When Li4Ti2SiGeO10 (P-4m2) (+1.2% biaxial strain in the (001) plane) is calculated with PET-MAD-S 1.6 (machine-learned potential), the E_strain is 1.781 meV per atom and the average in-plane stress (σxx + σyy)/2 (tensile > 0) is 2.268 GPa. We ran revPBE on cubic silver metaniobate (remark: without LO-TO splitting) and found that its ω_max(Γ) is 453 1/cm. When GeTiO3 (Amm2) is calculated with MS2, the average electron effective mass is 1.59 mₑ. We ran GFN1-xTB (tight binding) on Ni3CoGeSi3 (Pm) (+3% biaxial strain in the (010) plane, other dimensions held) (remark: doubtful: it relaxed to a cell whose proportions differ from the given one's by over 8%) and found that its E_strain is 17.73 meV per atom and its average in-plane stress (σxx + σyy)/2 (tensile > 0) is 6.667 GPa. When GeSc4Te7 (P-3m1) is calculated with GGA-PBE (remark: doubtful: it includes the strain energy of another functional's geometry), the heat of formation is -0.98 eV/atom. When Nb2AsP (Imm2) is calculated with GGA-PBEsol, the longest As bond length in the first coordination shell is 2.602 Å. When BaAl2ZrO6 (barium aluminum zirconium oxide) (P4/mmm) is calculated with r2SCAN meta-GGA, the V/N is 10.5 Å³/atom. We ran PET-OMAD-S (machine-learned potential) on Hf2ZrNb2N5 (hafnium zirconium niobium nitride) (R3m) and found that its C44 is 204.1 GPa, its Poisson's ratio (Hill) is 0.258, its longitudinal acoustic velocity (polycrystalline average) is 6.535 km/s, its S-wave velocity of the polycrystalline material is 3.733 km/s and its Debye temperature from elastic wave velocities is 553.5 K. When LiAgSnSb2 (lithium silver tin antimonide) (P-4m2) is calculated with SCAN (remark: doubtful: it includes the strain energy of another functional's geometry), the heat of formation is -0.16 eV/atom. When V2Ti3CN4 (R3m) (at 3 GPa) is calculated with GGA-PBE, the density of states within about 0.2 eV of the Fermi energy is 0.483 states/eV per atom. We ran SevenNet-0 (machine-learned potential) on intermetallic Ta3W4Ag (Pm) and found that its modulus of rigidity (Hill average) is 38.69 GPa, its Hill Young's modulus EH is 110.2 GPa, its Poisson's ratio (Hill) is 0.424, its longitudinal acoustic velocity (polycrystalline average) is 4.168 km/s, its S-wave velocity of the polycrystalline material is 1.510 km/s and its Debye temperature from elastic wave velocities is 198.8 K. When GeHfO3 (Pm-3m) (on the lattice of GeTiO3) is calculated with GGA-PBE (remark: without LO-TO splitting), the ω_max(Γ) is 813 1/cm.